{"formula": "AsPO4", "sg": "Pnma", "case": "P 2p3/2 core level", "xc": "DFT-HSE06", "binding energy relative to the valence band maximum [eV]": 130.38}
{"formula": "rock-salt CaO", "sg": "Fm-3m", "case": "Ca 2p3/2 core level", "xc": "DFT-HSE06", "binding energy relative to the valence band maximum [eV]": 342.27}
{"formula": "minium (trilead tetraoxide)", "case": "O 1s level", "xc": "DFT-HSE06", "binding energy relative to the valence band maximum [eV]": 526.98}
{"formula": "triclinic MgCrV(PO4)2F2", "sg": "P-1", "case": "Cr 2p3/2 level", "xc": "r²SCAN+U", "binding energy relative to the valence band maximum [eV]": 577.65}
{"formula": "BaMn2(P2O7)2", "sg": "P-1", "case": "P 2p core level, reference: CoP, in space group 62", "xc": "DFT-r2SCAN", "binding energy relative to the valence band maximum [eV]": 132.16, "core-electron binding energy shift (ΔCEBE) [eV]": 2.66, "initial-state core-level shift [eV]": 0.12, "core-hole screening contribution to the binding energy shift [eV]": 2.53}
{"formula": "hexagonal gallium monosulfide", "case": "Ga 2p3/2 level", "xc": "DFT-HSE06", "binding energy relative to the valence band maximum [eV]": 1114.07}
{"formula": "cubic ordered GaSb0.25As0.75", "sg": "P-43m", "case": "Ga 2p3/2 level", "xc": "DFT-HSE06", "binding energy relative to the valence band maximum [eV]": 1113.84}
{"formula": "cubic copper vanadium selenide", "sg": "P-43m", "case": "Se 3d5/2 level", "xc": "DFT-HSE06", "binding energy relative to the valence band maximum [eV]": 53.09}
{"formula": "B6O", "sg": "R-3m", "case": "B 1s core level", "xc": "DFT-HSE06", "binding energy relative to the valence band maximum [eV]": 187.21}
{"formula": "chalcopyrite copper gallium ditelluride", "case": "Te 3d5/2 level", "xc": "DFT-HSE06", "binding energy relative to the valence band maximum [eV]": 569.73}
{"formula": "trirutile iron(III) tellurate", "case": "O 1s level", "xc": "r²SCAN+U", "binding energy relative to the valence band maximum [eV]": 528.45}
{"formula": "PtS", "sg": "P42/mmc", "case": "Pt 4f7/2 core level", "xc": "DFT-HSE06", "binding energy relative to the valence band maximum [eV]": 70.33}
{"formula": "rhombohedral AlSiTe", "sg": "R-3m", "case": "Al 2p3/2 level", "xc": "DFT-HSE06", "binding energy relative to the valence band maximum [eV]": 73.52}
{"formula": "tetragonal Hf2Pd2AlSb", "sg": "I-42d", "case": "Hf 4f7/2 level", "xc": "DFT-HSE06", "binding energy relative to the valence band maximum [eV]": 14.98}
{"formula": "rhombohedral Bi2GeTe4", "sg": "R-3m", "case": "Te 3d5/2 level", "xc": "DFT-HSE06", "binding energy relative to the valence band maximum [eV]": 569.02}
{"formula": "chalcopyrite magnesium germanium diphosphide", "case": "P 2p3/2 level", "xc": "DFT-HSE06", "binding energy relative to the valence band maximum [eV]": 127.65}